First-principles data

HSEsol run on GeBiSbTe4 (R3m), two-dimensional (2D) nanosheet, N = 2 layers (remark: doubtful) finished: electron affinity = 4.4 eV
PET-OMAD-S (machine-learned potential) run on RbAg2I3 (Cmcm) finished: shear modulus (Hill average) = 6.09 GPa, Young's modulus (Hill average) = 15.46 GPa, highest zone-centre vibration of the computed cell = 158.8 cm⁻¹, Poisson's ratio (Hill average) = 0.270, longitudinal speed of sound in a polycrystal = 1.956 km/s, transverse speed of sound in a polycrystal = 1.097 km/s